Simulation summary

- MoN₂W (P6₃/mmc), +0.8% biaxial strain in the (0001) plane: PBE DOS within ~0.2 eV of E_F 0.368 states/eV per atom, elastic strain energy 2.574 meV atom⁻¹, avg. in-plane stress (+ = tension) 5.500 GPa
- titanium monosilicide (Cmmm), -0.8% uniaxial strain along [001]: PBE DOS within ~0.2 eV of E_F 0.603 states/eV per atom, elastic strain energy 0.393 meV atom⁻¹, σ (uniaxial, tension positive) -1.322 GPa
- Co₄PdPt₂Rh (P2/m): PBEsol DOS within ~0.2 eV of E_F 1.113 states/eV per atom, spin polarization P close to the Fermi level -59.35 %, maximum local spin moment 1.890 μ_B
- RhRu₉ (P-6m2), -1% biaxial strain in the (0001) plane: PBEsol DOS within ~0.2 eV of E_F 0.808 states/eV per atom, elastic strain energy 6.258 meV atom⁻¹, avg. in-plane stress (+ = tension) -7.621 GPa
- Pb2CrN2 (I4/mmm): r2SCAN+rVV10 DOS within ~0.2 eV of E_F 0.374 states/eV per atom, maximum local spin moment 2.582 μ_B
- PbSiGe2 (P-4m2), +2.4% uniaxial strain along [100]: r2SCAN (remark: doubtful) DOS within ~0.2 eV of E_F 0.058 states/eV per atom
- C₃NbTaV (P3m1): vdW-DF DOS within ~0.2 eV of E_F 0.425 states/eV per atom
- ReSTe (R3m), at 2 GPa: PBE DOS within ~0.2 eV of E_F 0.726 states/eV per atom, average Fermi velocity 3.329 10⁵ m/s
- AuFe₂Ga (P4/mmm): revPBE DOS within ~0.2 eV of E_F 0.764 states/eV per atom, average Fermi velocity 2.838 10⁵ m/s, spin polarization P close to the Fermi level -51.96 %, maximum local spin moment 2.603 μ_B
- GeMgSb₂ (R3m): r2SCAN DOS within ~0.2 eV of E_F 0.301 states/eV per atom, average Fermi velocity 3.564 10⁵ m/s
- ZrHfSi2 (P21/m), on the lattice of ZrTiSi2: PBEsol DOS within ~0.2 eV of E_F 0.229 states/eV per atom
- As (Cmce): vdW-DF-cx DOS within ~0.2 eV of E_F 0.048 states/eV per atom